First-principles data

rutile SnO2 in P42/mnm, H on O's site, charge +1 by r²SCAN → d_H–Sn (2 nearest Sn) 2.14 Å, H–Sn distance (3rd nearest Sn atom) 2.16 Å, distance between H and its nearest O neighbour 2.56 Å